DFT results

one Fe atom on free-standing monolayer h-BN with a six-atom hole (one ring) whose 6 rim atoms each carry one H (adsorbed state, relaxed) was studied in r2SCAN+rVV10, where its d_min(Fe–H) equals 1.90 angstrom.